DFT results

rutile tin dioxide in P4_2/mnm | r2SCAN meta-GGA | hole effective mass m_h* in the (001) plane 1.4 m_0 | m*_h,∥c 1.9 m_0
Cu2HgSiS4 in I-42m | r2SCAN meta-GGA | hole effective mass m_h* in the (001) plane 1.1 m_0 | m*_h,∥c 0.96 m_0
K2SnF4 in Fdd2 | r2SCAN meta-GGA | hole effective mass along the b axis 0.60 m_0 | a-axis hole mass m_h,a 1.0 m_0 | m*_h,∥c 3.1 m_0
yttrium oxyselenide in P-3m1 | r2SCAN meta-GGA | hole effective mass m_h* in the (001) plane 0.55 m_0 | m*_h,∥c 5.2 m_0
RbCd(SCN)3 in P21/c | r2SCAN meta-GGA | hole effective mass along the b axis 4.6 m_0 | m_h* at 3° from [10−1] 6.1 m_0 | effective hole mass along a direction tilted 22° from the normal to the b–c plane 7.9 m_0
RbMgZnBr5 in C2/c | r2SCAN+rVV10 | m_h* at 7° from [101] 1.6 m_0 | hole effective mass along the b axis 5.2 m_0 | m_h* at 10° from [10−1] 6.9 m_0
CdHf2TeO8 in Cmmm | r2SCAN meta-GGA | hole effective mass along the b axis 0.55 m_0 | m*_h,∥c 1.0 m_0 | a-axis hole mass m_h,a 16 m_0
Cs2CeAcS4 in P2/m | r2SCAN+rVV10 | hole effective mass along the b axis 33 m_0
YMnInTe3 in Pnma | r2SCAN+rVV10 | hole effective mass along the b axis 0.44 m_0 | a-axis hole mass m_h,a 0.88 m_0 | m*_h,∥c 1.0 m_0
BiInS in Pnma | r2SCAN+rVV10 | hole effective mass along the b axis 0.12 m_0 | m*_h,∥c 1.5 m_0 | a-axis hole mass m_h,a 43 m_0
C8H4F3NO3 in Pnma | r2SCAN+rVV10 | hole effective mass along the b axis 6.0 m_0 | a-axis hole mass m_h,a 9.9 m_0 | m*_h,∥c 24 m_0
Sr2MnCl6 in P21/c | r2SCAN+U+rVV10 | m_h at 9° to the (001) plane normal 12 m_0
CsCaErBr6 in P312 | r2SCAN+rVV10 | hole effective mass m_h* in the (001) plane 4.3 m_0 | m*_h,∥c 11 m_0
BiScO3 in Pnma | r2SCAN meta-GGA | m*_h,∥c 3.5 m_0 | hole effective mass along the b axis 3.6 m_0 | a-axis hole mass m_h,a 3.8 m_0
potassium alanate in Pnma | r2SCAN meta-GGA | a-axis hole mass m_h,a 1.9 m_0 | m*_h,∥c 2.0 m_0 | hole effective mass along the b axis 2.5 m_0
Na2USe4 in Cmmm | r2SCAN+rVV10 | m*_h,∥c 1.1 m_0 | a-axis hole mass m_h,a 1.6 m_0 | hole effective mass along the b axis 3.0 m_0
CsHgBr3 in C2/c | r2SCAN+rVV10 | hole effective mass along the b axis 1.5 m_0 | m_h at 19° to the (001) plane normal 2.1 m_0 | hole effective mass at 19° from the a axis 2.9 m_0
C10H12N4O5S in P1 | r2SCAN+rVV10 | m_h* at 7° from [101] 4.4 m_0 | hole effective mass at 19° from the a axis 9.8 m_0
YInGa2S6 in C2/c | r2SCAN meta-GGA | hole effective mass at 16° from the a axis 0.72 m_0 | m_h at 16° to the (001) plane normal 3.6 m_0 | hole effective mass along the b axis 6.2 m_0
Rb4Ta2S11 in Pca2_1 | r2SCAN+rVV10 | hole effective mass along the b axis 4.2 m_0 | m*_h,∥c 21 m_0 | a-axis hole mass m_h,a 29 m_0
Zn4MnSe5 in I-4 | r2SCAN+rVV10 | hole effective mass m_h* in the (001) plane 1.1 m_0 | m*_h,∥c 0.87 m_0
La4PtBr5 in P-1 | r2SCAN+rVV10 | hole effective mass at 7° from the a axis 0.22 m_0 | hole mass m_h at 9° off the b-axis 3.5 m_0 | m_h at 2° to the (001) plane normal 4.3 m_0
MgHg2Te3 in Cc | r2SCAN+rVV10 | effective hole mass along a direction tilted 12° from the normal to the b–c plane 0.52 m_0 | hole effective mass m_h* at 12° from [001] 0.64 m_0 | hole effective mass along the b axis 0.73 m_0
Na2Al2As3 in P21/c | r2SCAN meta-GGA | hole effective mass along the b axis 1.4 m_0 | m_h* at 5° from [101] 2.1 m_0 | effective mass of holes in the [10−1] direction 2.7 m_0
Cs2Am(AsO4)2 in I4_1/amd | r2SCAN meta-GGA | hole effective mass m_h* in the (001) plane 6.6 m_0 | m*_h,∥c 16 m_0
δ-Y2S3 in P21/m | r2SCAN meta-GGA | hole effective mass at 38° from the a axis 0.98 m_0 | hole effective mass along the b axis 1.1 m_0 | m_h at 38° to the (001) plane normal 2.5 m_0
GeRuS in Pmn2_1 | r2SCAN meta-GGA | m*_h,∥c 0.79 m_0 | hole effective mass along the b axis 1.8 m_0 | a-axis hole mass m_h,a 2.6 m_0
BaSrNH in R3m | r2SCAN meta-GGA | hole effective mass m_h* in the (001) plane 4.5 m_0 | m*_h,∥c 5.9 m_0
KUBS4 in P21/m | r2SCAN meta-GGA | hole effective mass along the b axis 3.1 m_0 | m_h* at 13° from [101] 34 m_0
Ba3TiNb4O15 in Pc | r2SCAN meta-GGA | a-axis hole mass m_h,a 1.2 m_0
LaNdCl6 in P-6 | r2SCAN+rVV10 | hole effective mass m_h* in the (001) plane 3.5 m_0 | m*_h,∥c 1.8 m_0
BaTiS3 in Cmc21 | r2SCAN meta-GGA | hole effective mass along the b axis 0.63 m_0 | a-axis hole mass m_h,a 0.64 m_0 | m*_h,∥c 1.1 m_0